DFT results

| Formula | Space group | Case | Functional | Remark | Result | measured |
|---|---|---|---|---|---|---|
| Ru32Cu8C | No. 164 | spin-unpolarized | r2SCAN | - | formation energy per atom 0.10 eV atom⁻¹ | - |
| orpiment (As2S3) | P21/c | - | r2SCAN, over all directions | - | me* 1.36 m₀ | - |
| Ca2VN3 | No. 15 | - | r2SCAN | - | ρ 3.43 g/cm^3; energy above the lowest-energy combination of other phases -144 meV per atom; cohesive energy 5.28 eV atom⁻¹ | - |
| CaBiO(CO3)F | No. 12 | - | HSE06 | - | computed electronic band gap 4.37 eV | - |
| CuCd2GaS4 | No. 121 | indium substitutional on cadmium | the study of a defect (r2SCAN, against HSE06's band edges) | - | defect formation energy at mid-gap under the most favorable growth conditions -0.14 eV | - |
| Si4N5 | No. 12 | - | PBEsol | - | total magnetic moment per atom 0.00 Bohr magnetons per atom | - |
| MnCo10B3 | No. 225 | - | r2SCAN | - | ρ 8.06 g/cm^3; energy above the lowest-energy combination of other phases 78 meV per atom; cohesive energy 5.02 eV atom⁻¹; total DOS at the Fermi energy 0.88 per eV per atom | - |
| lanthanum tantalate (LaTaO4) | No. 4 | - | HSEsol | - | total magnetic moment per atom 0.00 Bohr magnetons per atom | - |
| ErRh3Ge2 | No. 74 | (101)-oriented surface, another termination | r2SCAN | - | surface energy γ 1.54 J/m^2 | - |
| KTiW3Si8N16 | No. 38 | (100)-oriented surface | r2SCAN | - | work function 0.89 eV | - |
| Ta2O3(OH)4·5H2O | No. 5 | - | HSE06 | - | computed smallest valence-to-conduction band separation at the same k-point 5.46 eV | - |
| Sc6Ge5Se18 | P-3m1 | - | r2SCAN+rVV10 | - | computed electronic band gap 0.00 eV | - |
| NaBa2Sm3Ag2O10 | No. 38 | - | HSE06 | 4f levels left out | computed electronic band gap 2.24 eV | - |
| ordered MgSiAs1.5P0.5 | No. 5 | neutral vacant magnesium site, Mg-rich regime | r2SCAN | - | defect formation enthalpy ΔHf 3.81 eV | - |
| Bi3HfZrTa11O36 | No. 1 | - | r2SCANh | - | volume per atom 12.6 Å3/atom | - |
| Mg4GeS2 | No. 227 | (111)-oriented surface | r2SCAN | - | surface energy γ 0.44 J/m^2 | - |
| BaMg2I6 | No. 162 | - | r2SCAN | - | formation energy per atom -1.46 eV atom⁻¹ | - |
| YThN2 | No. 166 | - | r2SCAN+rVV10 | - | ρ 9.11 g/cm^3; energy above the lowest-energy combination of other phases 31 meV per atom; cohesive energy 6.96 eV atom⁻¹; total DOS at the Fermi energy 0.26 per eV per atom | - |
| Pt5Cd2AlSi7 | No. 35 | - | r2SCAN | - | computed electronic band gap 0.00 eV | - |
| Al2TiTe4 | No. 160 | - | rev-vdW-DF2 | - | ρ 5.02 g/cm^3; energy above the lowest-energy combination of other phases 92 meV per atom | - |
| TiVC2 | R-3m | - | r2SCAN+rVV10 | - | formation energy per atom -0.80 eV atom⁻¹ | - |
| PbO2 | Pa-3 | - | r2SCAN | - | formation energy per atom -0.60 eV atom⁻¹ | PbO2 (β, P42/mnm): formation enthalpy -66.12 kcal/mol (298 K) |
| Bi3AsO6 | No. 2 | - | r2SCAN | - | volume per atom 16.5 Å3/atom | - |
| RhPd3Bi8 | No. 148 | (11-23)-oriented surface | r2SCAN+rVV10 | - | surface energy γ 0.84 J/m^2 | - |